Calculated properties

r2SCAN meta-GGA gives ScMgB<sub>4</sub> (P6/mmm) (spin-orbit: if heavy) an electrical resistivity of a square nanowire 8 nm wide at 300 K (r2SCAN, with any SOC correction) of 20.3 uOhm cm.